DFT results

1. Ca2Cu4ZnGe3 (space group P-4m2): HSE06 N(E) within ~0.4 eV of EF 0.324 states/eV per atom
2. CsK2AsO4(100) (space group I-42m), film thickness 9.6 Å: r2SCAN specific surface energy 0.40 J/m^2
3. TaNbCrRu(110) (space group P4mm), film thickness 6.6 Å: MS-PBEl net magnetic moment μ 0.42 μB per atom
4. RbCl3(100) (space group P-1), film thickness 11.0 Å: EV93 CBM depth below vacuum 4.17 eV
5. Zr2Te (space group C2/m), neutral vacancy on the zirconium sublattice (next to 5 Te and 8 Zr), 36-atom supercell, Zr-rich conditions: r²SCAN+SOC (remark: doubtful: it includes the strain energy of another functional's geometry) defect formation enthalpy ΔHf 1.47 eV
6. Fe2Pd8Sb(100) (space group C2/m), film thickness 20.0 Å: HSE03 E_vac − EF 4.27 eV
7. Lu4SO7 (space group Cm): HSE06 Voigt–Reuss–Hill shear modulus 49.16 GPa, Hill Young's modulus EH 128.8 GPa, energy relative to the composition-weighted average of LuO2 and LuS2 in their C2/m forms 210.8 meV/atom, Voigt-Reuss-Hill Poisson ratio ν_VRH 0.310, aggregate compressional wave velocity VP 4.547 km/s, shear sound speed (polycrystalline) 2.384 km/s
8. Au5Ag4Zn4 (space group P-1), neutral gold-on-silver antisite, 26 atoms per supercell, pure elements as reference: r2SCAN defect formation enthalpy ΔHf -0.17 eV
9. TaW4N5 (space group Cm), neutral oxygen interstitial defect, 30-site supercell: r2SCAN N(E) within ~0.4 eV of EF 0.365 states/eV per atom
10. Y3Cu2Al(110) (space group P4/mmm), film thickness 9.7 Å: OFR2 N(E) within ~0.2 eV of EF 0.867 states/eV per atom
11. W5Mo4(100) (space group C2/m), film thickness 18.9 Å: HSE06 calculated VBM–CBM gap 0.00 eV
12. Ni2AgCuIn8(110) (space group P422), film thickness 4.6 Å: r²SCAN+rVV10 (remark: doubtful) N(E) within ~0.2 eV of EF 0.623 states/eV per atom